First-principles data

| compound | system | method | ionization potential [eV] |
|---|---|---|---|
| InSiTe3 | freestanding sheet | HSE06 | 5.71 |